Simulation summary

Ti3Zn2Ga [P4/mmm] was studied in r²SCAN+rVV10, where its shear modulus equals 70 GPa and its Young's modulus equals 177 GPa.

Within r²SCAN+rVV10, the (010) face of Si2N3H [Cmc21] is found to have a surface energy of 2.14 J/m2.